Simulation summary

compound, case, theory, remark, result
"CH2CHC_ad → CHCHC_ad + H_ad on TiSi2(021) (C49 phase, Si termination, axes b > c > a)", -, rev-vdW-DF2, this method missed its lab check, Ea from the adsorbed reactant 0.91 eV
elementary step Al(CH3)2Cl2* + * → Al(CH3)Cl2* + CH3* on Al-terminated Al3Ta(110), -, rev-vdW-DF2, "this method missed its lab check; a lower path, on which other bonds change too, may exist", Ea from the adsorbed reactant 1.09 eV
reaction Mo((CH3)3CNH)((CH3)3CN)(NH3)* → Mo((CH3)3CN)(NH3)* + (CH3)3CNH* on Mo/N-terminated β-Mo2N(001), -, RPBE//rev-vdW-DF2, the program warned about an electronic state, Ea from the adsorbed reactant 1.14 eV
"loss of one H atom from adsorbed SiH2I2 to the surface, forming SiHI2* and H*, on Si-terminated CoSi2(111)", -, rev-vdW-DF2, this method missed its lab check; the saddle is mainly another motion than the bond's breaking, Ea from the adsorbed reactant 0.33 eV; saddle-point energy with respect to the gaseous reactant -0.20 eV
the reaction Al(CH3)3* → Al(CH3)2* + CH3* on Al/Ni-terminated NiAl(110) precovered with 7.5 Cl per nm², 0.94 nm² cell, RPBE//rev-vdW-DF2, "the reactant is unbound in this method, so this means little", Ea from the adsorbed reactant 1.31 eV
the reaction HCOO* → CO2* + H* on Ru(10-15), -, rev-vdW-DF2, this method missed its lab check, Ea from the adsorbed reactant 1.09 eV
dissociation of adsorbed BNB into adsorbed BN and B on Ir(111), -, r2SCAN+rVV10//rev-vdW-DF2, the same calculation in rev-vdW-DF2 missed its lab check, Ea from the adsorbed reactant 1.62 eV
the reaction MoOCl4* → MoOCl3* + Cl* on Mo(321) precovered with 10.8 H per nm², 1.11 nm² cell, optB88-vdW//rev-vdW-DF2, the same calculation in rev-vdW-DF2 missed its lab check on clean surfaces' barriers; it may split as it lands, Ea from the adsorbed reactant 0.01 eV